Calculated properties

We ran DFT-PBEsol on Fe2NiSi (space group P4/mmm) and found that its single-crystal elastic constant C12 is 253.8 GPa, its single-crystal elastic constant C13 is 163.8 GPa, its single-crystal elastic constant C33 is 334.0 GPa, its single-crystal elastic constant C44 is 120.6 GPa, its maximum local spin moment is 2.021 μ_B and its isotropic Poisson ratio (VRH) is 0.376.
We ran DFT-PBEsol on TiFeCoGe (space group #216) (on the lattice of CrFeCoGe) and found that its single-crystal elastic constant C12 is 245.4 GPa, its single-crystal elastic constant C44 is 143.4 GPa, its maximum local spin moment is 0.594 μ_B, its isotropic Poisson ratio (VRH) is 0.346, its v_L (polycrystal) is 6.849 km s⁻¹ and its transverse elastic wave velocity in the polycrystal is 3.322 km s⁻¹.
When FeB2 (space group #191) is calculated with DFT-PBEsol, the single-crystal elastic constant C12 is 234.3 GPa, the single-crystal elastic constant C13 is 229.2 GPa, the single-crystal elastic constant C33 is 342.1 GPa, the single-crystal elastic constant C44 is 146.0 GPa, the maximum local spin moment is 0.567 μ_B and the isotropic Poisson ratio (VRH) is 0.299.
We ran DFT-PBEsol on Mn2Fe3Al4 (space group #164) and found that its single-crystal elastic constant C12 is 105.8 GPa, its single-crystal elastic constant C13 is 58.22 GPa, its single-crystal elastic constant C33 is 383.9 GPa, its single-crystal elastic constant C44 is 56.48 GPa, its isotropic Poisson ratio (VRH) is 0.308 and its v_L (polycrystal) is 6.522 km s⁻¹.
We ran DFT-PBEsol on FePt2Ga (space group #139) and found that its single-crystal elastic constant C12 is 204.3 GPa, its single-crystal elastic constant C13 is 170.6 GPa, its single-crystal elastic constant C33 is 302.7 GPa, its single-crystal elastic constant C44 is 77.99 GPa, its maximum local spin moment is 2.892 μ_B and its magnetocrystalline anisotropy energy (MAE, easy axis positive) is -0.653 meV atom⁻¹.
When Sc2MnAuC (space group #123) is calculated with DFT-PBEsol (remark: not the ground state), the single-crystal elastic constant C12 is 4.34 GPa, the single-crystal elastic constant C13 is 3.79 GPa, the single-crystal elastic constant C33 is 223.4 GPa, the single-crystal elastic constant C44 is 58.24 GPa, the isotropic Poisson ratio (VRH) is 0.150 and the v_L (polycrystal) is 4.756 km s⁻¹.
When MgTaCo2 (space group Fm-3m) is calculated with DFT (r2SCAN), the single-crystal elastic constant C12 is 118.5 GPa, the single-crystal elastic constant C44 is 110.3 GPa, the maximum local spin moment is 0.850 μ_B, the isotropic Poisson ratio (VRH) is 0.262, the v_L (polycrystal) is 5.522 km s⁻¹ and the transverse elastic wave velocity in the polycrystal is 3.135 km s⁻¹.
When full-Heusler TiCo2Ga is calculated with DFT (r2SCAN), the single-crystal elastic constant C12 is 141.5 GPa, the single-crystal elastic constant C44 is 127.4 GPa, the maximum local spin moment is 0.801 μ_B, the isotropic Poisson ratio (VRH) is 0.274, the v_L (polycrystal) is 6.339 km s⁻¹ and the transverse elastic wave velocity in the polycrystal is 3.539 km s⁻¹.
When TiTaFeCo (space group F-43m) is calculated with DFT (LDA), the single-crystal elastic constant C12 is 204.4 GPa, the single-crystal elastic constant C44 is 63.33 GPa, the maximum local spin moment is 0.722 μ_B, the magnetocrystalline anisotropy energy (MAE, easy axis positive) is 0.000 meV atom⁻¹, the K_MCA (> 0 for an easy axis) is 0.000 MJ/m³ and the m_L (most magnetic element) is 0.045 μ_B.
When TiAgCo2 (space group #123) is calculated with DFT-PBEsol, the single-crystal elastic constant C12 is 119.5 GPa, the single-crystal elastic constant C13 is 163.0 GPa, the single-crystal elastic constant C33 is 264.5 GPa, the single-crystal elastic constant C44 is 142.7 GPa, the maximum local spin moment is 0.594 μ_B and the isotropic Poisson ratio (VRH) is 0.281.
When HfPdFeGa (space group #216) is calculated with DFT (r2SCAN) (remark: not the ground state), the single-crystal elastic constant C12 is 120.7 GPa, the single-crystal elastic constant C44 is 68.20 GPa, the maximum local spin moment is 1.717 μ_B, the isotropic Poisson ratio (VRH) is 0.336, the v_L (polycrystal) is 4.396 km s⁻¹ and the transverse elastic wave velocity in the polycrystal is 2.184 km s⁻¹.
We ran DFT (LDA) on FePd2Ga (space group P4/mmm) and found that its single-crystal elastic constant C12 is 178.2 GPa, its single-crystal elastic constant C13 is 170.0 GPa, its single-crystal elastic constant C33 is 261.9 GPa, its single-crystal elastic constant C44 is 75.97 GPa, its maximum local spin moment is 2.772 μ_B and its m_L (most magnetic element) is 0.125 μ_B.
We ran DFT (r2SCAN) on quaternary Heusler CrFeCoGe and found that its single-crystal elastic constant C12 is 188.4 GPa, its single-crystal elastic constant C44 is 145.6 GPa, its maximum local spin moment is 2.068 μ_B and its isotropic Poisson ratio (VRH) is 0.350.
When FeRhCo2 (space group #123) is calculated with DFT (r2SCAN), the single-crystal elastic constant C12 is 189.3 GPa, the single-crystal elastic constant C13 is 167.8 GPa, the single-crystal elastic constant C33 is 240.7 GPa, the single-crystal elastic constant C44 is 116.1 GPa, the maximum local spin moment is 3.119 μ_B and the isotropic Poisson ratio (VRH) is 0.339.
When inverse Heusler Mn2CoSi is calculated with DFT-PBEsol, the single-crystal elastic constant C12 is 209.2 GPa, the single-crystal elastic constant C44 is 167.3 GPa, the maximum local spin moment is 2.478 μ_B, the isotropic Poisson ratio (VRH) is 0.309, the v_L (polycrystal) is 7.134 km s⁻¹ and the transverse elastic wave velocity in the polycrystal is 3.749 km s⁻¹.
We ran DFT (LDA) on MnRhCoGe (space group #216) and found that its single-crystal elastic constant C12 is 205.6 GPa, its single-crystal elastic constant C44 is 111.9 GPa, its maximum local spin moment is 3.264 μ_B, its magnetocrystalline anisotropy energy (MAE, easy axis positive) is 0.000 meV atom⁻¹, its K_MCA (> 0 for an easy axis) is 0.000 MJ/m³ and its m_L (most magnetic element) is 0.018 μ_B.
We ran DFT (r2SCAN) on TiMnFePt (space group #216) (remark: doubtful) and found that its single-crystal elastic constant C12 is 135.1 GPa, its single-crystal elastic constant C44 is 85.37 GPa, its maximum local spin moment is 3.735 μ_B, its m_L (most magnetic element) is 0.027 μ_B, its isotropic Poisson ratio (VRH) is 0.335 and its v_L (polycrystal) is 4.742 km s⁻¹.
We ran DFT (r2SCAN) on HfMnIr2 (space group Fm-3m) and found that its single-crystal elastic constant C12 is 198.2 GPa, its single-crystal elastic constant C44 is 124.1 GPa, its maximum local spin moment is 4.156 μ_B, its isotropic Poisson ratio (VRH) is 0.357, its v_L (polycrystal) is 4.368 km s⁻¹ and its transverse elastic wave velocity in the polycrystal is 2.062 km s⁻¹.